* gas-phase ligand exchange Ru(CH3)Cp(CO)2 + GeH4 → RuHCp(CO)2 + GeH3CH3: PBE0-D3(BJ)//ωB97X-D3(BJ) (remark: not checked against measurements; part of the path wasn't followed, so the barrier may be higher; a far lower saddle may exist) transition-state enthalpy at 298 K (relative to the separated reactants, singlet path, step 2 of 2) 170.4 kJ/mol
* RhCl(CO)₂ + GeH₄ → RhH(CO)₂ + GeH₃Cl (gas-phase ligand exchange): CCSD(T)//ωB97X-D3(BJ) (remark: not checked against measurements; its basis overbinds saddles with such heavy atoms, so the barrier is probably too low) transition-state enthalpy at 298 K (relative to the separated reactants, singlet path, step 2 of 2) -31.1 kJ/mol
* the gas-phase ligand exchange Pt(CH2CHCH2)2 + GeH4 → PtH(CH2CHCH2) + GeH3CH2CHCH2: PW6B95-D3(BJ)//ωB97X-D3(BJ) (remark: not checked against measurements) transition-state enthalpy at 298 K (relative to the separated reactants, singlet path, step 1 of 2) 35.1 kJ/mol
* gas-phase reaction of Pt(CH₃)₂(cod) with SiHCl₃ giving Pt(SiCl₃)(CH₃)(cod) and CH₄, cod: 1,5-cyclooctadiene: PW6B95-D3(BJ)//ωB97X-D3(BJ) (remark: not checked against measurements) transition-state enthalpy at 298 K (relative to the separated reactants, singlet path, step 2 of 2) 35.1 kJ/mol
* gas-phase reaction Ru(C2H5)Cp(CO)2 + Si(NH2)4 → Ru(C2H5)(NH2)(CO)2 + Si(NH2)3(cyclo[CHCHCHCHCH]), second reactant: a molecular model of an amino group; surface modeled: silicon nitride: r2SCAN-D4//ωB97X-D3(BJ) (remark: not checked against measurements; another of the model's groups binds in the highest saddle, which may lie too low) transition-state enthalpy at 298 K (relative to the separated reactants, singlet path, step 2 of 2) 134.5 kJ/mol
* protonolysis reaction Ta(OH)₃I₂(g) + H₂O(g) → Ta(OH)₄I(g) + HI(g): PBE0-D3(BJ)//ωB97X-D3(BJ) (remark: the same calculation in ωB97M-V missed its lab check on activation energies) transition-state enthalpy at 298 K (relative to the separated reactants, singlet path, step 2 of 2) -25.4 kJ/mol
* the gas-phase protolysis Ru(CH3)Cp(CO)2 + HBr → RuCpBr(CO)2 + CH4: ωB97M-V//ωB97X-D3(BJ) (remark: this method missed its lab check on activation energies) transition-state enthalpy at 298 K (relative to the separated reactants, singlet path, step 1 of 2) 67.6 kJ/mol
* Rh(acac)(cod) + SiHCl₃ → Rh(SiCl₃)(cod) + Hacac (gas phase), Hacac: acetylacetone (enol), acac: acetylacetonate, cod: 1,5-cyclooctadiene: ωB97M-V//ωB97X-D3(BJ) (remark: not checked against measurements) transition-state enthalpy at 298 K (relative to the separated reactants, singlet path, step 2 of 2) 64.8 kJ/mol
* the gas-phase ligand exchange Ni(CH2CHCH2)Cp + SiH2I2 → NiCpI + SiH2ICH2CHCH2: r2SCAN-D4//ωB97X-D3(BJ) (remark: not checked against measurements; part of the path wasn't followed, so the barrier may be higher) transition-state enthalpy at 298 K (relative to the separated reactants, singlet path, step 2 of 2) 67.2 kJ/mol
* ReF₆ + TiCl₄ → ReClF₅ + TiCl₃F (gas-phase ligand exchange): PBE0-D3(BJ)//ωB97X-D3(BJ) (remark: not checked against measurements; strong spin-orbit coupling is left out) transition-state enthalpy at 298 K (relative to the separated reactants, doublet path, step 2 of 2) 53.6 kJ/mol
* gas-phase reaction RuCp2 + Si(OCH3)(OSiH3)3 → Ru(CH3O)Cp + Si(OSiH3)3(cyclo[CHCHCHCHCH]), second reactant: a molecular model of a methoxy group; surface modeled: silica: ωB97M-V//ωB97X-D3(BJ) (remark: not checked against measurements; another of the model's groups binds in the highest saddle, which may lie too low; a lower saddle may exist) transition-state enthalpy at 298 K (relative to the separated reactants, singlet path, step 2 of 2) 292.3 kJ/mol
* gas-phase oxidative addition TaHCp2 + N2H4 → TaH(NH2)2Cp2: r2SCAN-D4//ωB97X-D3(BJ) (remark: the same calculation in ωB97M-V missed its lab check on activation energies; strong spin-orbit coupling is left out) transition-state enthalpy at 298 K (relative to the separated reactants, triplet path, step 1 of 2) 74.4 kJ/mol